Compound; Space group; Case; Method; Result
YLiO2; P4/nmm, no. 129; in the unit cell of LiBiO2; HSE06+D3; "⟨dNN⟩ 2.139 Å; average Y-site bond length (first coordination sphere) 2.043 Å"
Cu3Ge (copper germanide); Pm-3m, no. 221; shear strain of +2.25% between the [001] and [110] directions; r2SCAN; "⟨dNN⟩ 2.577 Å; d_min(Ge–first shell) 2.577 Å; longest Ge–neighbour distance in the first coordination sphere 2.619 Å"
La2LuSn2; Immm; on the lattice of La2ScSn2; r2SCAN; "⟨dNN⟩ 3.121 Å; Lu-site bond length averaged over the 4 nearest neighbours 2.974 Å"
Ga2Au; Pbca, no. 61; in the unit cell of AuSn2; r2SCAN; "⟨dNN⟩ 2.702 Å; Ga-site bond length averaged over the 4 nearest neighbours 2.815 Å"
TiMg6O8; Fm-3m, no. 225; +2% [001] uniaxial strain, lateral dimensions fixed; HSE06; "⟨dNN⟩ 2.034 Å; d_min(Mg–first shell) 2.106 Å; longest Mg–neighbour distance in the first coordination sphere 2.154 Å"
Ta2Ba3NaO9; P-3m1, no. 164; shear strain of +3.6% between the [1-100] and [11-20] directions; r2SCAN; "⟨dNN⟩ 2.162 Å; d_min(Na–first shell) 2.236 Å; longest Na–neighbour distance in the first coordination sphere 2.307 Å"
Pt2SnO6; C2/m, no. 12; shear strain of +3% between the [001] and [010] directions; HSE06+D3; "⟨dNN⟩ 2.016 Å; d_min(O–first shell) 2.009 Å; longest O–neighbour distance in the first coordination sphere 2.098 Å"
Ga3In5Te8; P3m1, no. 156; in the unit cell of In5Ga3Se8; r2SCAN+D3(BJ); "⟨dNN⟩ 2.620 Å; Te-site bond length averaged over the 3 nearest neighbours 2.686 Å"